| compound | space group | method | remark | energy of mixing from MgScPd6 and MgScPt6 in the P4/mmm structure [meV/atom] |
|---|---|---|---|---|
| MgScPd₅Pt | I2₁2₁2₁ | LDA | doubtful: it includes the strain energy of another functional's geometry | -1.858 |